ωB97M-V//r2SCAN+rVV10 with a CCSD(T) cluster correction run on silanol-terminated alpha-cristobalite SiO2 (101) surface, 4.9 OH nm⁻², all single silanols, etch step (*NH)3SiF + HCl(g) → (*NH)2SiClF + *NH2 (HCl breaking the Si-N back bond; NH in place of three of the site's O neighbours), 1.63 nm² cell (remark: r2SCAN+rVV10 missed its lab check on barriers; a higher saddle may lie on the way; the saddle covers only a later part of the step) finished: intrinsic activation energy (relative to the adsorbed reactant) = 0.84 eV, apparent activation barrier relative to the separated reactants = 0.40 eV, overall barrier (largest rise from any state to a later one) = 0.84 eV
r2SCAN+rVV10 run on H-terminated Si(001)-(2×1) with rebonded SB steps, reaction BH3(g) + H* → BH2* + H2(g) (exchange with a surface group; the two bonds swap partners) at a surface Si atom that is rebonded to a step, 4.73 nm² cell (remark: not checked against measurements; a higher saddle may lie on the way; the saddle covers only a later part of the step) finished: activation barrier from the adsorbed state = 0.69 eV, relative energy of the transition state (zero = separated reactants) = -0.15 eV